DFT results

According to GGA-PBEsol, tetragonal perovskite PbTiO₃ (+3% biaxial strain in the (001) plane, other dimensions held) has a static permittivity of 171. In experiments on unstrained PbTiO3 (tetragonal perovskite, P4mm), the static permittivity is 200 (298 K).